Simulation summary

compound; space group; measured; functional; result
Zn₂SiSe₄; I4̄2m; -; r2SCAN+rVV10; "density 4.79 g/cm³; energy above competing phases 5 meV/atom; cohesive energy 3.40 eV/atom"
ordered ScInTe₁.₅Se₀.₅; R3̄m; -; DFT (r2SCAN); "density 5.46 g/cm³; energy above competing phases 67 meV/atom; cohesive energy 3.84 eV/atom; states at Fermi level 0.05 per eV per atom"
KTl₂Pt₂Ir₃Te₁₀; C2/m; -; DFT (r2SCAN); "density 8.06 g/cm³; energy above competing phases 73 meV/atom; cohesive energy 3.77 eV/atom"
BP; P63mc; "BP (F-43m): cohesive energy = 984 kJ/mol (heats of formation); BP (sphalerite, F-43m): density = 2.9 g/cm³ (low-temperature form)"; r2SCAN+rVV10; "density 2.99 g/cm³; energy above competing phases -302 meV/atom; cohesive energy 5.42 eV/atom"
WRe3Co; Amm2; -; DFT (r2SCAN); "density 18.77 g/cm³; energy above competing phases 180 meV/atom; cohesive energy 6.90 eV/atom; states at Fermi level 0.83 per eV per atom"
Be2PoTe; P-4m2; -; r2SCAN+rVV10; "density 6.23 g/cm³; energy above competing phases 5 meV/atom; cohesive energy 3.46 eV/atom"
Ba₆Pt₂Si; P3̄m1; -; r2SCAN+rVV10; "density 4.89 g/cm³; energy above competing phases 123 meV/atom; cohesive energy 3.87 eV/atom; states at Fermi level 0.45 per eV per atom"
copper(II) oxide; P2/m; CuO (tenorite, C2/c): density = 6.5 g/cm³ (mineral specific gravity); r2SCAN+U; "density 6.31 g/cm³; energy above competing phases 29 meV/atom"